Simulation summary

Mg3Pd2AuGa3 (space group P-62m, #189), neutral Ga-site vacancy (V(Ga)), pure-element reservoirs, 27-atom supercell | HSE06 (remark: doubtful: it includes the strain energy of another functional's geometry) | defect formation energy: 1.12 eV
TiNbWAl (space group F-43m, #216), neutral W-on-Nb antisite (W(Nb)), pure-element reservoirs, 32-atom supercell | PBEsol | defect formation energy: 0.38 eV
Sr2IrRh4Sb3 (space group P-4m2), neutral Ir-on-Sb antisite (4-fold site), 30-atom cell, from the pure elements | r2SCAN | defect formation energy: 2.30 eV
LiBa4Ta3O12 (space group Im-3m, #229), neutral O-site vacancy (V(O)) (6-fold site), pure-element reservoirs, 40-atom supercell | HSE06 (remark: doubtful: it includes the strain energy of another functional's geometry) | defect formation energy: 6.51 eV
BeV2O6 (space group C2, #5), neutral O-site vacancy (v(O)) (site 1 of 3), pure-element reservoirs, 36-atom supercell | r2SCAN | defect formation energy: 3.41 eV
Ti4Zr2C5 (space group R-3m, #166), neutral Ti-site vacancy (V(Ti)) (site 1 of 2), pure-element reservoirs, 33-atom supercell | r2SCAN | defect formation energy: 4.05 eV
Zr7CrN8 (space group R-3m, #166), neutral Cr-on-Zr antisite (Cr(Zr)) (site 1 of 4), pure-element reservoirs, 48-atom supercell | r²SCAN+rVV10 (remark: doubtful: it includes the strain energy of another functional's geometry) | defect formation energy: 2.99 eV
WMo3Cu2Al10 (space group Cmmm, #65), neutral W-on-Mo antisite (W(Mo)) (next to 12 Al), pure-element reservoirs, 32-atom supercell | vdW-DF3-opt2 (remark: doubtful: it includes the strain energy of another functional's geometry) | defect formation energy: 0.53 eV
Ca2GaAl (space group Cmcm), neutral Al vacancy, 32-atom cell, from the pure elements | PET-OMat-S (machine-learned potential) | defect formation energy: 1.25 eV
La3Zn2Sn2 (space group Immm), neutral Sn vacancy, 35-atom cell, from the pure elements | PBEsol | defect formation energy: 3.03 eV
CaAg2TeSe4 (space group Imma, #74), neutral Ag-site vacancy (V(Ag)) (site 2 of 2), pure-element reservoirs, 32-atom supercell | BEEF-vdW (remark: doubtful: it includes the strain energy of another functional's geometry) | defect formation energy: 0.27 eV
Hf3VC4 (space group Pm-3m, #221), neutral C-site vacancy (v(C)) (next to 6 Hf), pure-element reservoirs, 32-atom supercell | r2SCAN | defect formation energy: 2.11 eV
Sn3PtS7Te (space group R3m, #160), neutral S-site vacancy (V(S)) (site 2 of 3), pure-element reservoirs, 24-atom supercell | BLYP (remark: doubtful: it includes the strain energy of another functional's geometry) | defect formation energy: 0.73 eV
YSc4AlN6 (space group Pm), neutral N vacancy (next to 1 Al and 5 Sc), 24-atom cell, from the pure elements | PET-OMat-S (machine-learned potential) | defect formation energy: 3.41 eV
Sc4NiCu3 (space group P4/mmm, #123), neutral Ni-site vacancy (V(Ni)), pure-element reservoirs, 32-atom supercell | HSE06 (remark: doubtful: it includes the strain energy of another functional's geometry) | defect formation energy: 1.44 eV
Zr3N2 (space group R3m), neutral N vacancy (site 1 of 2), 35-atom cell, N-rich | HSE06 (remark: doubtful: it includes the strain energy of another functional's geometry) | defect formation energy: 3.05 eV
LaY2InO (space group P4/mmm, #123), neutral B interstitial (B(i)), pure-element reservoirs, 30-atom supercell | HSE06 (remark: doubtful: it includes the strain energy of another functional's geometry) | defect formation energy: 0.34 eV
TiMoSi (space group Pnma), neutral Mo-on-Si antisite, 24-atom cell, from the pure elements | r2SCAN | defect formation energy: 4.02 eV
Pb7SSe5Te (space group Cm, #8), neutral Pb-site vacancy (V(Pb)) (site 5 of 7), pure-element reservoirs, 42-atom supercell | r2SCAN | defect formation energy: 2.40 eV
Ca2Ni4ZnP3 (space group P-4m2, #115), neutral P-on-Ni antisite (P(Ni)) (site 1 of 3), pure-element reservoirs, 30-atom supercell | HSE06 (remark: doubtful: it includes the strain energy of another functional's geometry) | defect formation energy: 1.58 eV
W2V2S7Se (space group Cm, #8), neutral vanadium-site vacancy (v(V)) (site 1 of 2), pure-element reservoirs, 24-atom supercell | PET-OMat-S (machine-learned potential) (remark: doubtful: it includes the strain energy of another functional's geometry) | defect formation energy: 4.71 eV
CrPt2 (space group Fmmm), neutral Cr-on-Pt antisite, 36-atom cell, Cr-rich | MACE-MPA-0 (machine-learned potential) | defect formation energy: 0.07 eV
La4Te7 (space group Cmm2), neutral Te vacancy (6-fold site), 33-atom cell, La-rich | HSE06 (remark: doubtful: it includes the strain energy of another functional's geometry) | defect formation energy: -1.26 eV
SrRuCuO5 (space group C2/c, #15), neutral Cu-site vacancy (V(Cu)), pure-element reservoirs, 32-atom supercell | r2SCAN | defect formation energy: 2.25 eV